Computed values

At the r2SCAN meta-GGA level, ScCuSi2 in Cmcm shows a mean Bader basin volume V_Bader of Sc of 11.4 Å^3, a mean Bader basin volume V_Bader of Cu of 15.0 Å^3 and a mean Bader basin volume V_Bader of Si of 17.5 Å^3.
At the r2SCAN meta-GGA level, NaTl2AsO4 in P2_1/m shows a mean Bader basin volume V_Bader of Na of 8.6 Å^3, a mean Bader basin volume V_Bader of Tl of 28.9 Å^3, a mean Bader basin volume V_Bader of As of 7.7 Å^3 and a mean Bader basin volume V_Bader of O of 16.2 Å^3.
At the r²SCAN+rVV10 level, C15H19BBr2Fe in P-1 shows a mean Bader basin volume V_Bader of Fe of 10.1 Å^3, a mean Bader basin volume V_Bader of B of 3.9 Å^3, a mean Bader basin volume V_Bader of C of 9.9 Å^3, a mean Bader basin volume V_Bader of H of 6.8 Å^3 and a mean Bader basin volume V_Bader of Br of 37.3 Å^3.
At the r2SCAN meta-GGA level, V3MoCr2 in P4/mmm shows a mean Bader basin volume V_Bader of V of 11.3 Å^3, a mean Bader basin volume V_Bader of Mo of 17.6 Å^3 and a mean Bader basin volume V_Bader of Cr of 14.1 Å^3.
According to r²SCAN+U, LaFeIrO6 in P312 has a mean Bader basin volume V_Bader of La of 19.2 Å^3, a mean Bader basin volume V_Bader of Fe of 7.5 Å^3, a mean Bader basin volume V_Bader of Ir of 10.6 Å^3 and a mean Bader basin volume V_Bader of O of 13.8 Å^3.
At the r2SCAN meta-GGA level, VCoRhZn in P4mm shows a mean Bader basin volume V_Bader of V of 9.3 Å^3, a mean Bader basin volume V_Bader of Co of 13.0 Å^3, a mean Bader basin volume V_Bader of Rh of 16.8 Å^3 and a mean Bader basin volume V_Bader of Zn of 11.6 Å^3.
At the r²SCAN+rVV10 level, Sr5As3 in P63/mcm shows a mean Bader basin volume V_Bader of Sr of 22.0 Å^3 and a mean Bader basin volume V_Bader of As of 44.0 Å^3.
At the r2SCAN meta-GGA level, La3Mg in I4/mmm shows a mean Bader basin volume V_Bader of La of 35.0 Å^3 and a mean Bader basin volume V_Bader of Mg of 29.1 Å^3.
At the r2SCAN meta-GGA level, Ga5Ge in Cmmm shows a mean Bader basin volume V_Bader of Ga of 17.7 Å^3 and a mean Bader basin volume V_Bader of Ge of 20.1 Å^3.
At the r2SCAN meta-GGA level, Hf6AlSn2 in P-62m shows a mean Bader basin volume V_Bader of Hf of 18.7 Å^3, a mean Bader basin volume V_Bader of Al of 21.9 Å^3 and a mean Bader basin volume V_Bader of Sn of 29.9 Å^3.
According to r²SCAN+rVV10, InAtBr2 in C2/m has a mean Bader basin volume V_Bader of In of 16.6 Å^3, a mean Bader basin volume V_Bader of At of 48.9 Å^3 and a mean Bader basin volume V_Bader of Br of 37.0 Å^3.
At the r²SCAN+U+rVV10 level, CsCu4Cl7 in Pmn2_1 shows a mean Bader basin volume V_Bader of Cs of 36.3 Å^3, a mean Bader basin volume V_Bader of Cu of 13.3 Å^3 and a mean Bader basin volume V_Bader of Cl of 27.8 Å^3.